DFT results

Calculations on In5Ga2As2Sb5 [R3m] with PET-OMat-S (machine-learned potential) yield a bulk modulus of 41 GPa.

Calculations on LaAuO2 [P2/c] with PBEsol yield a bulk modulus of 111 GPa.

Calculations on GaBPAs [Pmm2] with PET-OMat-S (machine-learned potential) yield a bulk modulus of 98 GPa.

With PBEsol, we obtain for Nb8Au [I4/mmm] a bulk modulus of 190 GPa.

With MACE-MPA-0 (machine-learned potential), we obtain for AuCu3-type GdSn3 (remark: not the ground state) a bulk modulus of 63 GPa.

Calculations on B3AlSb3As [Pmm2] with r²SCAN yield a bulk modulus of 93 GPa.

Calculations on SrZrSO6 [P312] with PET-OMat-S (machine-learned potential) yield a bulk modulus of 101 GPa.

With EAM (force field), we obtain for Pt3Ag2Cu2 [C2/m] a bulk modulus of 192 GPa.

With SevenNet-0 (machine-learned potential), we obtain for Co4PtNi [Pmm2] a bulk modulus of 246 GPa.

With PBEsol, we obtain for RuCuCo2Al4 [I4/mmm] a bulk modulus of 184 GPa.

Calculations on Mg2Hg2S3Se [Cmm2] (fixed Mg2Cd2S3Se cell) with MACE-MPA-0 (machine-learned potential) yield a bulk modulus of 53 GPa.

With MACE-MPA-0 (machine-learned potential), we obtain for Fe3Ir [P63/mmc] a bulk modulus of 68 GPa.